BEEF-vdW on rev-vdW-DF2 geometries run on clean (0001) facet of α-phase Al2O3, ordered monolayer of the thiol C12H23F3S (R-SH → RS* + H*, R = 12,12,12-trifluorododecyl, H* on a surface anion), coverage 3.83 molecules nm⁻², 3 per surface cell (remark: not checked against measurements; protons moved, so the layer isn't quite the equation's product; includes a rearrangement of the surface; a surface atom has sunk, which raises the work function, and another form may be as low) finished: grafting energy per molecule from the vapour onto the ungrafted surface (favourable when negative) = -2.13 eV
r²SCAN run on amorphous InGaZnO_x (In/Ga/Zn molar ratio 1/3/2), O atom (bonded to 2 In and 1 Ga; 3.34 Å from the defect) at an O vacancy (charge 0; the missing O was bonded to 3 Ga; nearest metals Ga at 1.6 Å, Ga at 2.5 Å, Zn at 2.6 Å, Ga at 2.6 Å and Ga at 3.3 Å) (remark: such values missed their lab check; a learned potential made the glass) finished: ¹⁷O quadrupolar coupling constant C_Q = 6.22 MHz, quadrupole asymmetry parameter η = 0.26
BEEF-vdW on rev-vdW-DF2 geometries run on clean Pt(111), ordered monolayer of the thiol C11H24OS (R-SH → RS* + ½ H2, R = 11-hydroxyundecyl), coverage 5 molecules nm⁻², 1 per surface cell (remark: this kind of calculation missed its lab check; such changes were mostly too negative) finished: work function shift ΔΦ on coating = -1.88 eV
optB88-vdW//rev-vdW-DF2 run on SiH2I adsorbed on Si-terminated PtSi(011) (axes b < a < c) precovered with 3.8 CH3 per nm², 1.58 nm² of surface per periodic cell (remark: the same calculation in rev-vdW-DF2 missed its lab check on clean surfaces) finished: E_f [SiH4(g)/HI(g)/H2(g) reference] = -1.84 eV, coverage-induced change in adsorption energy from the clean surface (positive if weaker) = -0.03 eV
r²SCAN run on amorphous Ga-Zn oxide (Ga:Zn = 2:1), O atom (bonded to 2 Ga and 1 Zn at 1.83 to 1.96 Å), defect-free, quenched sample 7 (remark: such values missed their lab check; a learned potential made the glass) finished: ¹⁷O quadrupolar coupling constant C_Q = 5.90 MHz, quadrupole asymmetry parameter η = 0.70
r²SCAN run on amorphous InGaZnO_x (In/Ga/Zn molar ratio 1/1/4), O atom (bonded to 1 Ga and 2 Zn; 3.15 Å from the defect) at an O vacancy holding one H (charge -1; as H on metal; the missing O was bonded to 1 In and 2 Zn; nearest metals Zn at 1.6 Å, Zn at 1.8 Å, In at 1.8 Å, In at 2.8 Å and Zn at 2.8 Å) (remark: such values missed their lab check; a learned potential made the glass; metals trap two of the electrons, and in HSE06 such forms are almost never as stable as charge +1) finished: ¹⁷O quadrupolar coupling constant C_Q = 4.05 MHz, quadrupole asymmetry parameter η = 0.45
ωB97M-V/SMD//B3LYP-D4 run on the aqueous cleavage of the Ge-O bond of Ge(GeH3)3-OGeH3 (a cluster model of germanium's native oxide) by HF with H3O⁺, 3 further explicit waters, etchant at 1 mol/L, its parts already together, associative path (remark: this method missed its lab check; no saddle was found, so a constrained structure stands in for it) finished: ΔG of TS2 vs. separated reactants (Ge–O cleavage, 25 °C) = -1.3 kJ/mol
harmonic transition-state theory on RPBE//rev-vdW-DF2 run on HCl(ad) → Cl(ad) + H(ad) on the Si-terminated CoSi2(111) slab pre-dosed with 5.4 N per nm², 1.12 nm² of surface per periodic cell (remark: the surface itself rearranges; the layer rearranges into a lower form than its reference; counts from the reactant's rearranged layer; may include a further rebuilding of the surface; the layer is metastable) finished: 300 °C reverse rate constant per site at unit coverages, log10(k/s⁻¹) = 4.0
LDA run on perovskite BaTiO3:Sr,Hf (4 Sr_Ba + 4 Hf_Ti per 8 f.u.), one SQS supercell, lattice and ions fully relaxed (remark: not checked against measurements) finished: formation energy relative to 0.5 perovskite BaTiO3 + 0.5 perovskite SrHfO3 = 65.0 meV per formula unit
HSE run on In dangling bond (back-bonded to two As and one O) near the Al2O3/In-terminated InAs(001) interface, InAs side of interface 2 with Al2O3 (lower InAs(001) face, cation-terminated), distance 0.5 Å (remark: one site in one model; a nearby site is lower; a lower state of another sort isn't counted; a charge may be bound only by the small cell; this method failed its lab check on Si and SiC) finished: Hubbard U of the defect level, U_eff, with q = 0 as the middle charge state = 0.23 eV
GGA-PBEsol run on SiO2(101) (α-cristobalite) terminated by 2.4 OH and 2.4 trimethylsilyloxy groups per nm², band of the bend of OH bonded to Si (mixed with the rock of CH3 bonded to Si; 2 modes per cell) at the reacting site before the step O-H* + HfCl4 → O-HfCl3* + HCl, cell covering 1.6 square nanometres (remark: not checked against measurements; one of several forms of this termination) finished: infrared intensity per cell for polarization perpendicular to the surface = 180 km/mol
ωB97M-V//r2SCAN+rVV10 run on bare rutile TiO2(110), etch step *OH + *OH → *O + H2O(g) (H2O forming from OH and a neighbouring OH; once the site has reacted with 2 HCl), 1.15 nm² cell (remark: not checked against measurements; a better way to the gas may need less; sensitive to the slab's thickness) finished: ΔE_des of the gaseous product = 1.75 eV
rev-vdW-DF2 run on elementary step (CH3)3CNH2* → (CH3)3CNH* + H* on N(CH3)2-covered Mo(110) with 3.6 preadsorbed N(CH3)2 per nm², 1.12 nm² of surface per periodic cell (remark: the layer rearranges into a higher form than its reference, and a lower one may exist) finished: length of the breaking N-H bond in the transition state = 1.36 angstrom, magnitude of the imaginary frequency at the transition state in the rigid-slab approximation = 1316 cm^-1, net charge on the adsorbate at the saddle point (Bader partitioning) = -0.38 e, ΔZPE‡ (forward) = -0.21 eV
RPBE on rescaled rev-vdW-DF2 geometries run on one Ir atom filling a single Al vacancy 2.2 Å beneath the Al/Rh-terminated (110) facet of RhAl (remark: the same calculation in rev-vdW-DF2 missed its lab check on pure metals) finished: formation energy of substitutional Ir on the Al site (referenced to the elemental solids) = 3.30 eV, energy change on moving the impurity to this site from an equivalent site 4.3 Å below the surface = -0.21 eV
HSE06 on r2SCAN geometries run on amorphous Ga-Zn oxide (Ga:Zn = 1:2), Ga atom (neighbours O at 1.82, 1.83 and 1.86 Å; nearest metal Zn at 2.98 Å; 1.74 Å from the defect) with the most spin in its sphere at an O vacancy (charge +1; the missing O was bonded to 3 Ga and 1 Zn; nearest metals Ga at 1.7 Å, Ga at 1.9 Å, Ga at 2.3 Å, Zn at 2.4 Å and Ga at 3.1 Å) (remark: a learned potential made the glass; this form is never the stable one in HSE06) finished: integrated s spin density within the atom's PAW sphere = 0.044 electrons, spin-up minus spin-down p occupancy of the atom's PAW sphere = 0.080 electrons, d contribution to the atomic spin moment inside the PAW sphere = 0.014 electrons
r²SCAN run on amorphous InGaZnO_x (In/Ga/Zn molar ratio 4/1/1), O atom (bonded to 2 In and 1 Ga at 1.91 to 2.11 Å), pristine structure from quench run 5 (remark: such values missed their lab check; a learned potential made the glass) finished: ¹⁷O quadrupolar coupling constant C_Q = 4.34 MHz, quadrupole asymmetry parameter η = 0.40
ωB97X-V run on the product complex of the gas-phase protolysis Co(CH2CHCH2)(CO)3 + HN(CH3)2 → Co(N(CH3)2)(CO)3 + CH3CHCH2, singlet finished: r_H–C (bond formed during the reaction) = 1.10 angstrom, hydrogen-carbon bond order from Mayer analysis for the bond that the reaction forms = 0.96
r²SCAN run on CoAl (Pm-3m), [111] tensile test at a constant confining pressure of 4 GPa, other stresses relaxed, stress and strain measured from the hydrostatically compressed state (remark: run without spin, though a magnetic state lies lower at the highest stress) finished: relative change in volume ΔV/V_0 under 1% tensile strain = 0.6 %, relative change in volume ΔV/V_0 under 2.5% tensile strain = 1.6 %, relative change in volume ΔV/V_0 under 5% tensile strain = 3.1 %, relative change in volume ΔV/V_0 under 7.5% tensile strain = 4.6 %, relative change in volume ΔV/V_0 under 10% tensile strain = 6.0 %, relative change in volume ΔV/V_0 under 12.5% tensile strain = 7.4 %
r²SCAN run on one H atom captured in an O vacancy in a-InGaSnO_x (In:Ga:Sn = 4:1:1), 0 charge state, H–In bond lengths 1.87 Å and 2.04 Å, shortest H···O distance 2.68 Å (remark: a learned potential made the glass) finished: Bader charge on H = -0.46 e
rev-vdW-DF2//r2SCAN+rVV10 run on ClF3 on wurtzite ZnO(0001) hydroxylated with 5.6 bridging OH per square nanometre, intact molecule, surface coverage 0.92 nm^-2 (remark: not checked against measurements; partly dissociated, with a bond stretched by over 18%; the slab has an unscreened polarization field; at best metastable, as a reacted form is lower in r2SCAN+rVV10; a bond of the surface opens) finished: energy of adsorption, negative when adsorption is favorable = -1.95 eV
r²SCAN run on zircon-type ZrSiO4, tungsten-for-silicon substitution (W(Si)) finished: net atomic charge of W from Bader analysis, defect charge state +2 = 3.00 e, net atomic charge of W from Bader analysis, defect charge state +1 = 2.64 e, net atomic charge of W from Bader analysis, defect charge state 0 = 2.31 e, net atomic charge of W from Bader analysis, defect charge state -1 = 1.92 e, net atomic charge of W from Bader analysis, defect charge state -3 = 1.44 e, net atomic charge of W from Bader analysis, defect charge state -4 = 1.36 e
BEEF-vdW on rev-vdW-DF2 geometries run on pristine (110) face of RuAl, ordered monolayer of the phosphonic acid C6H6F9O3P (R-PO(OH)2 → RPO3H* + ½ H2, R = 1H,1H,2H,2H-perfluorohexyl), coverage 2.66 molecules nm⁻², 1 per surface cell (remark: this kind of calculation missed its lab check; r2SCAN+rVV10's magnetism here may be an artefact; such changes were mostly too negative) finished: work function shift ΔΦ on coating = 0.02 eV
PBEsol ΔSCF on r2SCAN geometries run on ordered Hf0.5Zr0.5O2 (Pc), lanthanum–aluminum defect pair (La(Zr)–Al(Hf)), polar orthorhombic phase, Hf and Zr in alternate (001) planes, charge -2, atom: Zr with 7 O at 1.99 to 2.32 Å, 3.8 Å from the defect (remark: such values missed their lab check, which had only other elements) finished: ΔE_B(Zr 3d) relative to the perfect crystal = -0.54 eV
r²SCAN run on zinc-blende SiGe (F-43m), Re on Si's site, an ordered alloy, in its lowest form at each charge (remark: not checked against measurements) finished: principal value of the isotropic elastic dipole tensor, P, for q = -1 and E_F = E_VBM (positive = expansive) = 1.4 eV
r2SCAN+rVV10 run on adsorbate-free β-Ga2O3(010), surface O atom (bonded to 2 Ga, and to Zr of the adsorbate; 0.1 Å below the adsorbate-free surface's top heavy atom; one of 2 alike) beside reacted ZrCl4 (split into Cl3Zr (on Ga and O) and Cl (on Ga)), adsorbed at a surface density of 0.73 × 10¹⁴ per cm² (remark: the surface is metastable, as it has a lower form; other products may be lower) finished: minimum O–Ga bond length = 1.84 angstrom, d_max(O–Ga) = 2.01 angstrom, O(surface)-Zr(adsorbate) bond distance = 2.10 angstrom
HSE06 on r2SCAN geometries run on amorphous indium-zinc oxide (5:1 In:Zn), O atom (bonded to 3 In; to 4 In without the defect; 3.30 Å from the defect) at an O vacancy (charge +2; the missing O was bonded to 2 In and 1 Zn; nearest metals Zn at 2.1 Å, In at 2.5 Å, In at 2.5 Å, Zn at 2.6 Å and In at 3.4 Å) (remark: such values missed their lab check; a learned potential made the glass) finished: ¹⁷O quadrupolar coupling constant C_Q = 6.03 MHz
r2SCAN+rVV10 run on MFM capacitor at 0 V (ferroelectric: Pca21 Hf0.5Zr0.5O2 (111), both electrodes: Ir (111)), 6 cation planes thick, ordered alloy, fcc Ir strained to fit the film, abrupt single-domain model, polarization counted from cubic fluorite, with 1/2 O removed and 1/2 F added for each outermost cation at its top interface, polarized away from the top interface (remark: not checked against measurements; includes any change in the interface's reconstruction) finished: energy change from the stoichiometric interface (relative to O2 and F2 at 0 K, uncorrected) = -0.62 eV per O replaced
DD-PBE0 on HSE06 geometries run on 4H-SiC (P63mc), Au on Si's site, 4H polytype, charge -1, spin 1, on the hexagonal site of Si, about Cs symmetry, nucleus: C with 4 Si at 1.87 to 1.89 Å, 4.78 Å from the atom with the most spin, mean of 4 alike (remark: the ground state is unsure) finished: isotropic ¹³C hyperfine coupling constant = 7.19 MHz, dipolar ¹³C hyperfine coupling constant T (A∥ = a_iso + 2T) = 2.27 MHz, net spin within the atom's Voronoi cell = 0.040 electrons
HSE06 on r2SCAN geometries run on amorphous InGaZnO_x (In/Ga/Zn molar ratio 2/3/1), Ga atom (bonded to 4 O; 3.88 Å from the defect) at an O vacancy with one H 2.6 Å away (charge -1; as H on metal; the missing O was bonded to 3 In; the metals nearest to the vacant site are In at 1.5 Å, In at 2.0 Å, In at 2.3 Å, Ga at 3.1 Å and Zn at 3.2 Å) (remark: such values missed their lab check; a learned potential made the glass; metals trap two of the electrons, and in HSE06 such forms are almost never as stable as charge +1) finished: ⁷¹Ga quadrupolar coupling constant C_Q = 16.9 MHz
HSE run on wurtzite GaN (P6_3mc), magnesium–boron defect pair (Mg(Ga)–B(Ga)), charge 0, spin 1/2, about C1 symmetry, nucleus: Mg with 4 N at 2.03 to 2.13 Å, part of the defect, 3.81 Å from the atom with the most spin (remark: the isotropic part lacks core polarization) finished: isotropic part of the ²⁵Mg hyperfine tensor = 0.00 MHz, anisotropic ²⁵Mg hyperfine coupling constant b (A∥ = a + 2b) = -0.08 MHz
CCSD(T)//ωB97X-D3(BJ) run on the gas-phase ligand exchange TiH3I + AlH3 → TiH4 + AlH2I (remark: not checked against measurements) finished: enthalpy of reaction at 298 K = 57.2 kJ/mol
r2SCAN+rVV10//rev-vdW-DF2 run on cyclo[C(CHCH)CCCHCH]* to CHCHCCHCHCC* over Al-terminated NiAl(100) (remark: the same calculation in rev-vdW-DF2 missed its lab check) finished: E_TS − E_IS, with the adsorbed reactant as initial state = 1.84 eV